Calculations on As2 S3 (#62) (temperature: 600, bands: hse06, doping: 21) with Boltzmann transport with scattering in proportion to the density of states (r2SCAN's bands fitted to HSE06's, with spin-orbit coupling) yield a Seebeck coefficient with 10²¹ electrons per cm³ at 600 K, with scattering in proportion to the density of states of -29 μV/K and a Seebeck coefficient with 10²¹ holes per cm³ at 600 K, with scattering in proportion to the density of states of 178 μV/K.